First-principles data

formula; system; theory; remark; peak cross-section of the O K-edge absorption (1st of 2 peaks) [Mb]; peak cross-section of the O K-edge absorption (2nd of 2 peaks) [Mb]
a-InGaZnO4 obtained at a quenching rate of 3 K ps⁻¹; "O atom (neighbours Ga at 1.84 Å (which has 4 O), In at 2.16 Å (4 O), In at 2.19 Å (6 O), In at 2.44 Å (6 O); 2.66 Å from the defect) at an O vacancy (charge +2; the missing O was bonded to 2 In, 1 Ga and 1 Zn; nearest metals Zn at 2.3 Å, Ga at 2.3 Å, In at 2.4 Å, In at 2.4 Å and Zn at 3.7 Å), spectral broadening 1 eV, measured ZnO peak used as the energy calibration standard"; r2SCAN with a full core hole; "not checked against measurements; a learned potential made the glass"; 1.13; 0.78